r2SCAN+rVV10//rev-vdW-DF2 gives the dissociation of Ru(acac)2* into Ru(CH3C(O)CHC(CH2)O)(acac)* and H* on the Ru(0001) surface (acac: acetylacetonate) (remark: this method puts whole depositions too far uphill) a reaction energy (each species adsorbed separately) of -0.81 eV.
rev-vdW-DF2//r2SCAN+rVV10 gives the reaction HfCp2Me2 → Hf(C5H5)2Me* + Me* (HfCp2Me2 = bis(cyclopentadienyl)dimethylhafnium) at a full inhibitor layer of trimethoxy(propyl)silane (bound by Si(nPr)(OMe)3 → SiC5H13O2* + CH2O* + ½ H2; 2.0 per nm²) on clean tungsten (110) surface (1.48 nm² cell) (remark: not checked against measurements; a product has no bond to the surface, and might desorb; the inhibitors move aside, over an unknown barrier) a reaction energy (from the separated reactants to the adsorbed products) of 0.05 eV.